Computed values

When Sr4Ga2SiGeN2 in Pm, No. 6 is calculated with HSE06 hybrid DFT (remark: doubtful: it includes the strain energy of another functional's geometry), the ΔE_mix vs. P21/m Sr2GaGeN and P21/m Sr2GaSiN is 0.437 meV per atom.